Simulation summary

Within r2SCAN+rVV10 on rev-vdW-DF2 geometries, an ordered monolayer of the thiol C11H22S (R-SH → RS* + H*, R = undec-10-enyl, H* on a surface anion) on bare anatase TiO2(101) (5.17 molecules per nm², 2 per cell) (remark: this kind of calculation missed its lab check; such changes were mostly too negative; protons moved, so the layer isn't quite the equation's product) is found to have a change in work function on coating (the step in the vacuum level, with no band bending) of -1.01 eV.
a trivalent germanium defect (bonded to two Ge and one O) capped with H near the (001) Ge/Al₂O₃ interface (0.2 Å deep in Ge, interface 2, bottom Ge(001)/Al₂O₃ interface) was studied in r²SCAN (remark: one site in one model; shallow levels aren't counted; a lower structure may be missing), where its stable charge across the gap of Ge equals 0.00 e.
Within r2SCAN on r2SCAN+rVV10 geometries, a Hf atom (in Cl3H2HfO3Si; bonded to O and 3 Cl, and to O of the surface) of the adsorbed product of the step Si-O-H* + HfCl4 → Si-O-HfCl3* + HCl (earlier: SiCl4 binds at O-H and loses Cl as HCl, then H2O replaces the grafted group's Cl with OH, releasing HCl (three times)) on α-cristobalite SiO2(101) with 4.9 single silanols per nm² (coverage 0.61 per nm²) (remark: the product may have lower forms) is found to have a Bader charge of Hf (ground state) of 2.47 e, a Bader charge of Hf (with the core hole, counting its charge) of 2.53 e and an adsorbate's gain of Bader electrons with the core hole (which overstates the charge transfer) of 0.13.
layered hexagonal phase of GaN with a scandium cation fraction of 50%, constrained to stay flat (in-plane cell vectors of the wurtzite phase's (0001) plane scaled by -1% biaxial strain, one special quasi-random Ga₂₄Sc₂₄N₄₈ cell) was studied in r²SCAN (remark: the same calculation in HSE06 missed its lab check), where its calculated band gap (counting any defect levels) equals 1.88 eV.
a single N-for-O substitution in an amorphous oxide with cation composition In:Ga:Zn = 10:1:1 (in place of an O atom that had three In neighbors at 2.01, 2.12 and 2.14 Å, Fermi level at the bottom of the conduction band, with 1/2 N₂ and 1/2 O₂ as references) was studied in HISS (remark: a learned potential made the glass; not checked against measurements, and a related check on crystals missed; one site in one model), where its formation energy (charge +1) equals 5.95 eV and its formation energy (charge -1) equals 4.27 eV.
A Zn atom (bonded to 5 O; 2.70 Å from the defect) at interstitial H (charge +1; as a hydroxyl; nearest metals Ga at 2.3 Å, Zn at 2.6 Å, Zn at 2.7 Å, Ga at 2.9 Å and In at 3.1 Å) in low-density a-InGaZnO₄ (ρ = 5.53 g/cm³) was studied in HSE06 on r2SCAN geometries (remark: such values missed their lab check; a learned potential made the glass), where its quadrupole coupling C_Q of ⁶⁷Zn equals -29.2 MHz.
Se on O's site in MgO (Fm-3m) was studied in r²SCAN, where its Bader charge of the Se atom (defect charge +4) equals 0.67 e, its Bader charge of the Se atom (defect charge +2) equals -0.93 e, its Bader charge of the Se atom (defect charge +1) equals -1.21 e and its Bader charge of the Se atom (defect charge 0) equals -1.64 e.
Within r2SCAN+rVV10//rev-vdW-DF2, CH₃C(C)C(CH₂)(CH₃)O(a) → CH₃C(C)C(CH)(CH₃)O(a) + H(a) on the Ru(0001) facet (remark: the same calculation in rev-vdW-DF2 missed its lab check) is found to have an activation barrier from the adsorbed reactant of 0.63 eV.
Within HSE06, interstitial H near the interface of HfO2 on In-terminated InP(001) (0.1 Å into the amorphous HfO2 from interface 2, the lower cation-terminated (001) face of InP against HfO2, bonded to 1 O at charge +1, bonded to 1 O at charge -1) (remark: one site in one model; the H stays a proton, with its electrons on the stack's own atoms) is found to have a net spin moment (charge state 0) of 1 μB, a length of the H atom's shortest bond, to O (charge state 0) of 0.967 Å, an intrinsic atomic orbital (IAO) charge of the H atom (charge state 0) of 0.38 e and a largest Hirshfeld spin of one atom, on In (charge state 0) of 0.26 μB.
Within LDA, wurtzite GaN doped with Sc (41.7% of all cation sites), with the dopants filling adjacent c-planes in sequence (fully relaxed Ga₂₈Sc₂₀N₄₈ supercell, single-domain) (remark: not checked against measurements) is found to have a piezoelectric constant e33 of 1.15 C/m², a piezoelectric constant e31 of -0.40 C/m², a piezoelectric constant e15 of -0.35 C/m² and a piezoelectric constant e31,f of a clamped film of -0.95 C/m².
The reaction Co(CO)3(NO) → Co(CO)3* + NO* on clean Cu(111) (0.88 nm² surface unit cell, gas-phase pressure of 10 Pa) was studied in transition-state theory on r2SCAN+rVV10 (remark: this method missed its lab check on sticking probabilities; a structure isn't fully relaxed; with estimated vibrations), where its log10 of the prefactor of the reaction from the adsorbed state in s⁻¹ (250 °C) equals 13.7 and its log10 of the rate constant of the reaction from the adsorbed state in s⁻¹ (250 °C) equals 10.3.
the reaction SiF* → F* + Si* on Si-terminated C54-TiSi2(111) was studied in r2SCAN+rVV10//rev-vdW-DF2 (remark: the same calculation in rev-vdW-DF2 missed its lab check; the surface itself rearranges), where its activation barrier from the adsorbed reactant equals 1.03 eV.
Within B2GP-PLYP-D3(BJ)//ωB97X-D3(BJ), gaseous TeEtF (name: ethylfluorotellurium) (remark: not checked against measurements) is found to have a vertical ionization energy of 8.34 eV, an adiabatic ionization energy of 8.28 eV, a vertical electron affinity of 0.20 eV, an adiabatic electron affinity of 0.95 eV and an anion vertical detachment energy of 1.82 eV.
Within scalar-relativistic Hartree-Fock, an isolated system of one neutral sulfur atom and one neutral molybdenum atom (lowest electronic state found, relative to the separated-atom limit) (remark: not checked against measurements) is found to have an interaction energy (1.1 Å apart) of 75.47 eV, an interaction energy (1.2 Å apart) of 48.91 eV, an interaction energy (1.3 Å apart) of 31.42 eV, an interaction energy (1.4 Å apart) of 20.05 eV, an interaction energy (1.5 Å apart) of 12.50 eV and an interaction energy (1.6 Å apart) of 7.422 eV.
Within CCSD(T)//ωB97X-D3(BJ), the gas-phase reaction Si(CH3)3(OCH3) + SiH3OH → Si(CH3)3(OSiH3) + CH3OH (second reactant: a molecular model of a lone silanol, in its smallest model; surface modeled: silica) (remark: not checked against measurements) is found to have a reaction enthalpy at 298 K of -18.1 kJ/mol.
Within B3LYP-D4/C-PCM, the second transition state in the aqueous cleavage of the Si-Si bond of SiH-Si under the dimer of a nine-atom cage cut from Si(100) and capped with H (a cluster model of silicon) by HF2⁻ (3 further explicit waters, etchant at 1 mol/L, direct path with no adduct; at this point: 2 H transfers) is found to have a Si-Si distance (bond to the leaving group) of 3.961 Å and a magnitude of the imaginary frequency of 948 cm-1.
SiHF₂* → SiHF* + F* on Ru/Si-terminated RuSi(110) with the CsCl structure was studied in harmonic transition-state theory on RPBE//rev-vdW-DF2, where its log10 of the forward rate constant in s⁻¹ (200 °C) equals -0.1, its log10 of the forward rate constant in s⁻¹ (300 °C) equals 2.2, its log10 of the forward rate constant in s⁻¹ (400 °C) equals 3.9 and its log10 of the backward rate constant in s⁻¹ (300 °C, per site at unit coverages) equals 9.7.
the gas-phase dissociative ionization e⁻ + Pb(OH)4 → Pb(OH)3⁺ + OH + 2 e⁻ was studied in CCSD(T)//ωB97X-D3(BJ) (remark: not checked against measurements), where its thermochemical threshold energy at 0 K equals 11.23 eV.
Within r2SCAN on r2SCAN+rVV10 geometries, an F atom (in F5Mo; bonded to Mo, and to Si of the surface; one of 2 alike) of reacted MoF6 (split into F4Mo (on Ni and Si) and 2 × F (on Si)) on clean NiSi(010) (Pnma setting, b the shortest axis) (adsorbate coverage of 0.89 per nm²) (remark: the thin slab distorts; the surface is metastable, as it has a lower form; other products may be lower) is found to have a Bader charge of F (ground state) of -0.83 e, a Bader charge of F (with the core hole, counting its charge) of -0.10 e, an adsorbate's gain of Bader electrons with the core hole (which overstates the charge transfer) of 0.49 and a range of the initial-state F 1s shifts over the like atoms (highest less lowest) of 0.15 eV.
calcium nickel nitride (P4₂/mmc, no. 131) was studied in HSE06 (remark: not checked against measurements; this method has a lower state, which isn't used), where its Fermi surface area summed over both spins equals 22.2 Å⁻², its mean Fermi velocity equals 5.87 ×10⁵ m/s and its density of states at the Fermi level equals 0.347 states/(eV atom).
Within TASK on r2SCAN geometries, rhombohedral (R3m) InGaZnO₄ in which 6.25% of the Zn is replaced by Ti ([Ti] = 7.7×10²⁰ cm⁻³) (Ga and Zn on separate crystal planes, periodically arranged neutral dopants, cell fixed to the undoped r2SCAN one, spin-orbit interaction omitted) (remark: not checked against measurements) is found to have a dopant scattering potential for electrons (rms matrix element times cell volume, between states 0.60 Å⁻¹ apart and 1.09 eV from the band edge) of 18 eV Å³.
Within r2SCAN+rVV10+SOC, In_B defect in a freestanding h-BN monolayer (remark: the electrons may not be bound; the conduction band edge is a weakly bound state; such values missed their lab check) is found to have a transition level below conduction band (-1/-2) of -0.44 eV.
Within GGA-PBEsol, Ru-site Al at the commensurate RuAl(110)/TiN(111) heterointerface, N-terminated on the TiN side (one antisite in an interface area of 1.64 nm², surface-cell ratio 13:21, relative rotation 11.3°, mismatch accommodated in TiN (1.7%, -1.2%)) (remark: not checked against measurements; an idealized interface, with no sites tried inside the TiN) is found to have a segregation energy from a substitutional site in bulk RuAl (negative if bound) (most stable site) of -1.49 eV.
Within PBE0-D3(BJ), gaseous RuF3 is found to have a dipole moment of 2.51 D, a HOMO energy of -8.29 eV, a calculated HOMO-LUMO gap of 3.76 eV, a zero-point energy of 15.0 kJ/mol and a standard entropy at 298 K of 321 J/(mol K).
Within r2SCAN+rVV10, the coherent Ru/Co(100) film-substrate system with Ru strained to an fcc Co substrate (2 monolayers) is found to have a work function of 5.14 eV, a shortest distance from the first layer to substrate Co of 2.62 Å, a Bader charge per atom of the first layer of -0.03 e, a magnitude of the top layer's Hirshfeld spin moment per atom of 0.12 μB and a top layer's d-band centre relative to the Fermi level of -1.76 eV.
Within rev-vdW-DF2, O substituting for Se in free-standing monolayer GaSe (remark: a lower bound, as the guest's own compounds aren't counted; not checked against measurements) is found to have a formation energy when neutral (Ga-rich, with O from O2 gas) of -2.51 eV and a formation energy when neutral (Se-rich, with O from O2 gas) of -1.46 eV.
Heusler GaNbNi₂ (Fm3̄m, no. 225) (r²SCAN geometry) was studied in LAK (remark: the lattice has imaginary phonons at 295 K in one or more functionals), where its product ρλ of resistivity and mean free path (constant mean free path) equals 12.5 ×10⁻¹⁶ Ω m².
Within HSE06, a regular O atom near the interface of amorphous Al2O3 on ZnO(11-20) (3.1 Å into the amorphous Al2O3 from interface 1, total charge +1, reaction: O-H → H on another O, sought towards the channel's middle) (remark: one path at one site in one model; not checked against measurements) is found to have a forward barrier of 1.15 eV, a reverse barrier of 0.76 eV and a reaction energy (final less initial state) of 0.38 eV.
cyclo[C(CH₂)CHCHCHCH]* → cyclo[C(CH₂)CCHCHCH]* + H* on Al/Sc-terminated Al₃Sc(111) was studied in r2SCAN+rVV10//rev-vdW-DF2 (remark: the same calculation in rev-vdW-DF2 missed its lab check), where its activation barrier from the adsorbed reactant equals 1.52 eV and its energy of the transition state relative to the gas-phase reactant equals -1.10 eV.
Within ωB97M-V//ωB97X-D3(BJ), the gas-phase ion-pair formation e⁻ + IrHF3 → IrHF2⁺ + F⁻ + e⁻ (remark: not checked against measurements) is found to have a thermochemical threshold energy at 0 K of 9.91 eV.
Within PBE0-D3(BJ)//ωB97X-D3(BJ), the gas-phase ion-pair formation e⁻ + InMe(vinyl) → InMe⁺ + C2H3⁻ + e⁻ (remark: not checked against measurements) is found to have a thermochemical threshold energy at 0 K of 8.21 eV.
a regular Al-O bond near the interface of Al2O3 on Ga-terminated GaAs(001) (1.2 Å into the amorphous Al2O3 from interface 1, the upper cation-terminated (001) face of GaAs against Al2O3, total charge 0, reaction: Al-O + H2O → Al-OH + H-O) was studied in HSE06 (remark: one path at one site in one model; not checked against measurements), where its forward barrier equals 0.99 eV, its reverse barrier equals 0.10 eV and its reaction energy (final less initial state) equals 0.89 eV.